{"compound": "Cu3Mo2O9", "space_group": "P-1", "method": "r2SCAN+U", "net magnetization [μB per atom]": 0.00}
{"compound": "CsMn2V2O7Cl", "space_group": "Pma2, No. 28", "method": "r2SCAN+U", "net magnetization [μB per atom]": 0.00}
{"compound": "Li4SnSe4", "space_group": "Pnma, No. 62", "method": "r2SCAN+rVV10", "net magnetization [μB per atom]": 0.00}
{"compound": "HfTaAs", "space_group": "Pnma, No. 62", "method": "r2SCAN", "net magnetization [μB per atom]": 0.00}
{"compound": "Co4Zn", "space_group": "I4/m", "method": "r2SCAN", "net magnetization [μB per atom]": 1.39}
{"compound": "Zn2Sn2AsP3", "space_group": "C2", "method": "r2SCAN", "net magnetization [μB per atom]": 0.00}
{"compound": "SrRh2P2", "space_group": "I4/mmm", "method": "PBEsol", "net magnetization [μB per atom]": 0.00}
{"compound": "PbIn2Te4", "space_group": "Cccm, No. 66", "method": "r2SCAN+rVV10", "net magnetization [μB per atom]": 0.00}